DFT results

According to DFT (r2SCAN), the (110) surface of CrSi [P213] has a γ_surf of 2.03 J m⁻².
At the AMSET without the carriers' screening of phonons (r2SCAN's bands fitted to HSE06's, with spin-orbit coupling) level, Cu2Al2Se3S [C2] shows a POP share of the total hole scattering rate at 600 K (pure crystal) of 98 %, a best-to-worst-axis S²σ ratio at 600 K from AMSET, at the hole concentration that maximises the best-axis S²σ of 1.2, a peak thermoelectric power factor (PF) for holes along the most favorable axis calculated with AMSET at 600 K of 15.2 μW/(cm K²), a hole conductivity σ_p from AMSET (10¹⁹ holes/cm³, 600 K) of 16 S/cm and a μ_p from AMSET at 600 K and 10¹⁹ holes/cm³ of 10 cm2/V·s.
At the DFT (r2SCAN) level, α-AgGaO2 [R-3m] (temperature: 300) shows a κ_L along c at 300 K (r2SCAN-BTE) of 28.84 W/m-K.
According to hybrid DFT (HSE06), FeSi4P4 [P1] has a highest principal lattice thermal conductivity at 300 K from the Peierls–Boltzmann equation with the HSE06 hybrid functional of 53.79 W/m-K and a κ_L enhancement of the isotopically pure crystal over natural abundance at 300 K in HSE06 of 1.7 %.